Simulation summary

At the r²SCAN level, a (110)-oriented surface of yttrium indium silicide Y6InSi2 (space group Immm, #71) shows a vacuum work function of 3.58 eV.